Computed values

Q: What does PBEsol+SOC give for the (10-10) surface of UPtAl (space group P-62m) (5.9 Å film) (remark: doubtful: the cells may be in different spin or electronic states, so their differences needn't come from the stated change)?
A: The density of states within about 0.2 eV of the Fermi energy is 2.152 states/eV per atom, the largest atomic spin magnetic moment is 2.084 μ_B and the largest orbital moment magnitude on any atom is 2.829 μ_B.